Calculated properties

HfZrFe4 [F-43m] was studied in r²SCAN, where its average volume per atom equals 14.6 Å3/atom.